{"compound": "gas-phase dissociative ionization e⁻ + SnMe3(tBu) → SnMe2(tBu)⁺ + CH3 + 2 e⁻", "method": "PBE0-D3(BJ)//ωB97X-D3(BJ)", "remark": "not checked against measurements", "thermodynamic threshold (T = 0 K) [eV]": 9.01}
{"compound": "Hf₂Si₂O₅N₂ in non-crystalline form", "system": "reaction Si-N + NH3 → Si-NH2 + H-N of one molecule with one Si-N bond, N bound to 3 Si is displaced from Si with 2 O and 2 N ligands, at a single representative 1.69 Å bond forming Si–N–Si angles of 120° and 151°", "method": "PBE0-D3(BJ) on r²SCAN+rVV10 geometries", "remark": "not checked against measurements; a learned potential made the glass; other bonds change too; the search is unsure in glasses with a metal", "reactant complex energy with respect to the isolated molecule and the empty glass [eV]": -1.64}
{"compound": "one Zn atom filling a single Ni vacancy 4.2 Å beneath the Al/Ni-terminated (110) facet of NiAl", "method": "rev-vdW-DF2", "vertical offset of Zn above the highest atoms of the clean substrate [angstrom]": -4.11, "off-site displacement of Zn [angstrom]": 0.04, "minimum Zn–Al interatomic distance [angstrom]": 2.56, "minimum Zn–Ni interatomic distance [angstrom]": 2.81, "Bader net atomic charge Q(Zn) [e]": -0.94, "maximum host-atom displacement [angstrom]": 0.12}
{"compound": "hydroxylated monoclinic HfO2(-111), with 2.3 terminal OH and 2.3 bridging OH per nm²", "system": "N atom (in C8H21HfN2O; bonded to 2 C and Hf) of the adsorbed product of the step O-Hf(NEt2)3* + H2O → O-Hf(NEt2)2(OH)* + HNEt2 (earlier: Hf(NEt2)4 binds at O-H and loses NEt2 as HNEt2), coverage 0.76 per nm²", "method": "r²SCAN ΔSCF on r²SCAN+rVV10 geometries", "remark": "not checked against measurements; the product may have lower forms", "core-level N 1s binding-energy shift (relative to N bonded to 2 C and Hf in gaseous Hf(NEt2)4) [eV]": 0.11, "initial-state part of the N 1s shift (relative to N bonded to 2 C and Hf in gaseous Hf(NEt2)4) [eV]": 0.80, "final-state (screening) part of the N 1s shift (relative to N bonded to 2 C and Hf in gaseous Hf(NEt2)4) [eV]": -0.69}